* clean anatase TiO₂(101) surface, Zr atom (bonded to 4 Cl, and to 3 O of the surface) of intact adsorbed ZrCl4, surface coverage 0.86 nm⁻²: r2SCAN+rVV10 shortest bond length Zr-Cl 2.35 Å, longest bond length Zr-Cl 2.59 Å, shortest bond length Zr-O (to the surface) 2.09 Å, longest bond length Zr-O (to the surface) 2.79 Å, height above the adsorbate-free surface's top heavy atom 1.4 Å